## α-quartz SiO2 [P3221], Mg on Si's site next to interstitial H, charge 0, spin 1/2, about C1 symmetry, nucleus: Si with 4 O at 1.61 to 1.62 Å, 3.81 Å from the atom with the most spin
DD-PBE0 on HSE06 geometries results
net spin on the atom (in its Voronoi cell): -0.002 electrons

## monoclinic hafnium oxide, Ru_Hf center, charge -3, spin 1/2, about C1 symmetry, nucleus: Hf with 7 O at 2.07 to 2.33 Å and 1 Ru at 2.67 Å, 2.67 Å from the atom with the most spin
PBEsol on HSE06 geometries results
remark: this charge is never the stable one
net spin on the atom (in its Voronoi cell): -0.015 electrons

## 4H-silicon carbide, Va_Si–O_C complex, 4H polytype, charge +1, spin 3/2, on the hexagonal site of C and the quasi-cubic site of Si, about Cs symmetry, nucleus: C with 4 Si at 1.88 to 1.90 Å, 2.9 Å from the atom with the most spin, mean of 4 alike
r2SCAN on HSE06 geometries results
remark: a state with opposed spins is lower; not HSE06's ground state
net spin on the atom (in its Voronoi cell): 0.047 electrons

## diamond cubic Si [Fd-3m], interstitial Si, charge -1, spin 1/2, about C2v symmetry, nucleus: Si with 4 Si at 2.35 to 2.36 Å, 5.99 Å from the atom with the most spin, mean of 4 alike
DD-PBE0 on HSE06 geometries results
remark: probably depends on the cell's size; sensitive to the k-mesh
net spin on the atom (in its Voronoi cell): 0.002 electrons

## baddeleyite (zirconia), Hᵢ–N_O complex, charge +1, spin 1/2, on the O site with 3 Zr at a mean 2.09 Å, about C1 symmetry, nucleus: Zr with 6 O at 2.10 to 2.22 Å, 1 N at 2.22 Å and 1 H at 2.38 Å, 2.22 Å from the atom with the most spin
r2SCAN on HSE06 geometries results
remark: this charge is never the stable one
net spin on the atom (in its Voronoi cell): -0.005 electrons

## β-silicon nitride, Sb_N center, charge +1, spin 1/2, on the N site with 3 Si at a mean 1.74 Å, about Cs symmetry, nucleus: Si with 4 N at 1.72 to 1.74 Å, 4.17 Å from the atom with the most spin, mean of 2 alike
PBEsol on HSE06 geometries results
remark: this charge is never the stable one
net spin on the atom (in its Voronoi cell): 0.005 electrons

## C [Fd-3m], vacancy of C, charge -2, spin 1, about C3v symmetry, nucleus: C with 4 C at 1.50 to 1.56 Å, 1.5 Å from the atom with the most spin, mean of 6 alike
r2SCAN on HSE06 geometries results
net spin on the atom (in its Voronoi cell): -0.001 electrons

## zinc-blende SiGe [F-43m], interstitial Si, an ordered alloy, charge +1, spin 1/2, about C1 symmetry, nucleus: Ge with 3 Si at 2.37 to 2.44 Å and 1 Ge at 2.49 Å, 3.5 Å from the atom with the most spin
PBEsol on HSE06 geometries results
remark: this charge is never the stable one; sensitive to the k-mesh
net spin on the atom (in its Voronoi cell): 0.063 electrons